1T-HfS2 [P-3m1] by r²SCAN+rVV10 => density 6.00 g/cm3, formation energy ΔE<sub>cp</sub> relative to the most competing phases -87 meV per atom, crystal binding energy relative to isolated atoms 6.09 eV atom⁻¹; vs experiment: density = 6.03 g/cm³ (hexagonal, theoretical density)